Computed values

| crystal | case | theory | remark | result |
|---|---|---|---|---|
| H2S adsorbed on α-quartz SiO2(0001) with 9.7 geminal silanols per nm² | coverage 0.70 per nm², intact | RPA@PBEsol//r2SCAN+rVV10 | the same calculation in CCSD(T)-corrected RPA+rSE missed its lab check | adsorption energy (negative if bound) -0.17 eV |
| BEt3 adsorbed on hydroxylated α-Al2O3(0001), with 15.3 bridging OH per nm² | not dissociated, surface concentration 0.73E14 cm-2 | HSE06-D3//r2SCAN+rVV10 | not checked against measurements | adsorption energy (negative if bound) -0.80 eV |
| MoO2Cl2 on Si(111) whose top Si atoms each carry one Cl | not dissociated, surface concentration 0.87E14 cm-2 | rev-vdW-DF2//r2SCAN+rVV10 | not checked against measurements | adsorption energy (negative if bound) -0.27 eV |
| 1,3-dimethylimidazol-2-ylidene adsorbed on β-Si3N4(0001) with 6.0 NH2 and 6.0 NH per nm² | coverage 0.67 per nm², intact | ωB97M-V//r2SCAN+rVV10 | not checked against measurements | adsorption energy (negative if bound) -0.64 eV |
| CH2CCHCCH(ads) on Mo(110) | - | r2SCAN+rVV10//rev-vdW-DF2 | the same calculation in rev-vdW-DF2 missed its lab check | adsorption energy (negative if bound) -6.51 eV; formation energy (against CH4(g) and H2(g)) 3.83 eV |